Computed values

Within BEEF-vdW, Br substituting for Se in RuAsSe (space group P21/c) (1 in 12) is found to have a net spin magnetization integrated over the cell of 1 μB and a maximum local spin moment of 0.314 μB.

A neutral Cd vacancy in Cd3Sn3WO12 (space group R3) (38-atom cell) was studied in vdW-DF2, where its net spin magnetization integrated over the cell equals 2 μB and its maximum local spin moment equals 0.545 μB.

Within r2SCAN, the neutral Si_Co defect in monoclinic Cu₂CoSiO₅ (space group C2/m, monoclinic) (36-atom host supercell) (remark: doubtful) is found to have a net spin magnetization integrated over the cell of 15 μB.

The neutral v_As defect in monoclinic NaScAs₂O₇ (space group C2, monoclinic) (33-atom host supercell) was studied in LDA, where its net spin magnetization integrated over the cell equals 1 μB and its maximum local spin moment equals 0.315 μB.

Within r2SCAN, P substituting for Se (site 3 of 3) in MgSe (space group R3m) (1 in 12) is found to have a net spin magnetization integrated over the cell of 1 μB and a maximum local spin moment of 0.462 μB.

The Li_V defect in zircon-type ScVO₄ (1 of 8 replaced) was studied in MS-B86bl, where its net spin magnetization integrated over the cell equals 3.999 μB and its maximum local spin moment equals 0.724 μB.

The neutral v_In defect (site 3 of 4) in monoclinic ScIn₄AlN₆ (space group C2, monoclinic) (36-atom host supercell) was studied in PBEsol+SOC, where its net spin magnetization integrated over the cell equals 3 μB, its maximum local spin moment equals 0.501 μB and its largest orbital moment magnitude on any atom equals 0.001 μB.

The Ga_Se defect (site 1 of 2) in triclinic SeS₂ (space group P1, triclinic) (1 of 12 replaced) was studied in rVV10, where its net spin magnetization integrated over the cell equals 1 μB and its maximum local spin moment equals 0.137 μB.

The neutral v_Sb defect (next to 3 Al and 1 Ga) in monoclinic Ga₅Al₂As₅Sb₂ (space group Cm, monoclinic) (42-atom host supercell) was studied in r2SCAN (remark: doubtful: the moment doesn't fit the electron count, so bands are partly filled on this k-mesh), where its net spin magnetization integrated over the cell equals 0.755 μB and its maximum local spin moment equals 0.087 μB.

Within optB88-vdW, Co substituting for Al in Pt3Al (space group P4/mbm) (1 in 8) (remark: doubtful) is found to have a net spin magnetization integrated over the cell of 3.178 μB.

Within PBEsol, the neutral v_O defect (6-fold site) in murdochite-type Mg₆MnO₈ (30-atom host supercell) is found to have a net spin magnetization integrated over the cell of 5.959 μB and a maximum local spin moment of 2.447 μB.

The neutral Cuᵢ defect in rhombohedral In₂PbBr₆ (space group R3, rhombohedral) (36-atom host supercell) was studied in r2SCAN, where its net spin magnetization integrated over the cell equals 1 μB and its maximum local spin moment equals 0.360 μB.

Within BEEF-vdW, the Zr_Mo defect (site 2 of 2) in α-NiMoO₄ (1 of 4 replaced) is found to have a net spin magnetization integrated over the cell of 6 μB and a maximum local spin moment of 1.547 μB.

The Co_Hg defect in zinc-blende HgS (1 of 16 replaced) was studied in AM05, where its net spin magnetization integrated over the cell equals 3.015 μB and its maximum local spin moment equals 2.155 μB.

Within r²SCAN+rVV10, the Mg_In defect (next to 1 As and 3 Sb) in trigonal InAlAsSb (space group P3m1, trigonal) (1 of 8 replaced) (remark: doubtful: the moment doesn't fit the electron count, so bands are partly filled on this k-mesh) is found to have a net spin magnetization integrated over the cell of 0.556 μB and a maximum local spin moment of 0.070 μB.

Within Hartree-Fock, the neutral Rh_Li defect in layered LiRhO₂ (28-atom host supercell) is found to have a net spin magnetization integrated over the cell of 2 μB and a maximum local spin moment of 1.722 μB.

The neutral v_P defect in hexagonal In₃PAs₂ (space group P6₃mc, hexagonal) (36-atom host supercell) was studied in PBEsol (remark: doubtful), where its net spin magnetization integrated over the cell equals 0.333 μB and its maximum local spin moment equals 0.019 μB.

The W_Ga defect in delafossite AgGaO₂ (space group R3̄m, rhombohedral) (1 of 7 replaced) was studied in optB88-vdW (remark: doubtful: the moment doesn't fit the electron count, so bands are partly filled on this k-mesh), where its net spin magnetization integrated over the cell equals 2.261 μB and its maximum local spin moment equals 1.544 μB.

Within EV93, a neutral Sc vacancy (site 3 of 3) in YScN2 (space group C2) (36-atom cell) (remark: doubtful: the moment doesn't fit the electron count, so bands are partly filled on this k-mesh) is found to have a net spin magnetization integrated over the cell of 1.632 μB and a maximum local spin moment of 0.204 μB.

Within LDA, the Hf_Bi defect (site 2 of 2) in tetragonal Bi₂O₂ClBr (space group P4mm, tetragonal) (1 of 8 replaced) (remark: doubtful) is found to have a net spin magnetization integrated over the cell of 0.002 μB and a maximum local spin moment of 0.000 μB.

Within r2SCAN, In substituting for Sn (site 2 of 3) in Sn3GeSi6 (space group R3m) (1 in 12) (remark: doubtful: the moment doesn't fit the electron count, so bands are partly filled on this k-mesh) is found to have a net spin magnetization integrated over the cell of 0.555 μB and a maximum local spin moment of 0.039 μB.

The Zn_Li defect in orthorhombic LiMnO₂ (space group Fddd, orthorhombic) (1 of 8 replaced) was studied in r2SCAN, where its net spin magnetization integrated over the cell equals 1 μB and its maximum local spin moment equals 4.158 μB.

The Zn_Fe defect in cubic Fr₃FeF₆ (space group Fm3̄m, cubic) (1 of 4 replaced) was studied in r²SCAN+rVV10 (remark: doubtful: the moment doesn't fit the electron count, so bands are partly filled on this k-mesh), where its net spin magnetization integrated over the cell equals 14.76 μB and its maximum local spin moment equals 4.019 μB.

Within r²SCAN+rVV10, Cu substituting for Mg in Rb2MgZn2Se4 (space group C2/m) (1 in 4) is found to have a net spin magnetization integrated over the cell of 1 μB and a maximum local spin moment of 0.360 μB.